GGA-PBE predicts that ordered Ga0.75Al0.25As [P3m1, No. 156] (pressure: 1 GPa) has a volume change of -1.502 %. rev-vdW-DF2 predicts that WTiS2Se2 [P3m1, No. 156] (pressure: 6 GPa) has a volume change of -9.520 %. PBE+D3(BJ) gives LiInPCl [R3m, No. 160] (pressure: 4 GPa) a volume change of -13.50 %. GGA-PBE gives tetragonal BaNi2As2 (pressure: 6 GPa) a volume change of -7.856 %. GGA-PBE gives In2GaAsSb2 [P3m1, No. 156] (pressure: 6 GPa) a volume change of -10.35 %. GGA-PBE gives silver cobalt oxide [P4/mmm, No. 123] (pressure: 16 GPa) (remark: not the ground state) a volume change of -9.715 %. GGA-PBE gives scheelite strontium tungstate [I41/a, No. 88] (pressure: 2 GPa) a volume change of -2.926 %. GGA-PBE predicts that CaCdHg6S8 [P-42m, No. 111] (pressure: 4 GPa) has a volume change of -6.700 %. PBE+D3(BJ) predicts that AlB7P8 [P-6m2, No. 187] (pressure: 4.5 GPa) has a volume change of -9.959 %. rev-vdW-DF2 gives PbTiCSn [P3m1] (at 8 GPa) a volume change of -8.914 %. GGA-PBE predicts that B12PbSn [P4/mmm] (at 12 GPa) has a volume change of -6.730 %. GGA-PBE gives ScZnTlC2 [P-4m2] (at 20 GPa) a volume change of -18.56 %. r²SCAN gives glaserite-type K1.5Na0.5CrO4 (pressure: 4.5 GPa) a volume change of -9.459 %. r²SCAN predicts that ordered Hg0.5Zn0.5S [P3m1, No. 156] (pressure: 1 GPa) has a volume change of -1.474 %. GGA-PBEsol predicts that ordered InCl0.75Br0.25 [P4/mmm, No. 123] (pressure: 4.5 GPa) has a volume change of -10.84 %. GGA-PBEsol gives Ti2MoN3 [P-3m1, No. 164] (pressure: 1.5 GPa) a volume change of -0.456 %. GGA-PBE predicts that Li4GaBSb2 [R-3m] (at 1.5 GPa) has a volume change of -3.852 %. GGA-PBEsol predicts that TeMoO6 [P4/mmm, No. 123] (pressure: 6 GPa) has a volume change of -2.911 %. GGA-PBEsol predicts that Mn3CoCu2Al6 [P4/mmm, No. 123] (pressure: 10 GPa) has a volume change of -6.036 %. GGA-PBE predicts that YLuAl2O6 [I-42m, No. 121] (pressure: 20 GPa) has a volume change of -8.156 %. GGA-PBEsol predicts that GeSb2Se2Te2 [R-3m, No. 166] (pressure: 2 GPa) has a volume change of -3.210 %. GGA-PBEsol predicts that Hf2TiO6 [P-3m1, No. 164] (pressure: 15 GPa) has a volume change of -5.002 %. GGA-PBEsol predicts that ordered KCl0.8I0.2 [R-3m, No. 166] (pressure: 4 GPa) has a volume change of -14.66 %. r²SCAN predicts that hexagonal lanthanum(III) chloride (pressure: 2 GPa) has a volume change of -4.870 %. PBE+D3(BJ) predicts that LiHgB2C2 [P-3m1, No. 164] (pressure: 8 GPa) has a volume change of -7.605 %. r²SCAN gives ordered Ba0.5Sr0.5HfO3 [Imm2, No. 44] (pressure: 10 GPa) a volume change of -5.263 %. rev-vdW-DF2 gives ordered W0.5Mo0.5PBr [P-6m2, No. 187] (pressure: 2 GPa) a volume change of -2.794 %. GGA-PBEsol gives ordered Ni2Ge0.5Si0.5 [P-6m2, No. 187] (pressure: 7.5 GPa) a volume change of -3.224 %. r²SCAN gives Mg2Zn5O7 [R3m, No. 160] (pressure: 16 GPa) a volume change of -8.690 %. GGA-PBEsol gives Rb3CrBr6 [I4/mmm, No. 139] (pressure: 8 GPa) a volume change of -22.86 %. GGA-PBE predicts that Gd2MnAlO6 [R-3] (at 8 GPa) has a volume change of -4.081 %. PBE+D3(BJ) gives ScIn2P2As [P-6m2, No. 187] (pressure: 1.5 GPa) a volume change of -4.282 %.